Simulation summary

r2SCAN on HSE06 geometries gives the Cd–In complex (Cd_Ga–In_Ga) in hexagonal gallium nitride (charge 0, spin 1/2, about Cs symmetry) a total net spin on cadmium atoms of 0.04 electrons, a total net spin on gallium atoms of -0.03 electrons, a total net spin on indium atoms of 0.00 electrons and a total net spin on nitrogen atoms of 0.99 electrons.